First-principles data

According to r2SCAN, the 119Sn Mössbauer resonance in Ca4Ag5Sn3 in Cm has a ⟨δ⟩ relative to CaSnO3 or SnO2 of 1.87 mm/s.
According to r2SCAN+U+rVV10, Li5MnI8 in Cmmm has a mean atomic volume of 29.4 Å3/atom.